Formula & Symmetry & System & Method & Typical P–P NN distance [Å] & Typical distance d(P–Al) to the closest Al atom [Å] & Typical distance d(P–Ru) to the closest Ru atom [Å] & Typical Al–Al NN distance [Å] & Typical distance d(Al–Ru) to the closest Ru atom [Å] & Typical Ru–Ru NN distance [Å] \\
\hline
RuAl & Pm-3m & phosphorus atoms randomly occupying aluminum lattice sites, 11.8 per 100 lattice sites, or 24% of the Al sites & GGA-PBEsol & 3.14 & 2.90 & 2.38 & 2.88 & 2.52 & 2.85 \\